DFT results

[DFT (r2SCAN)] AcIO4 (P21/c): NN I–O separation = 1.85 angstrom, NN Ac–O separation = 2.51 angstrom
[r2SCAN+rVV10] C20H30F6FeP (C2/m): magnetization = 0.023 T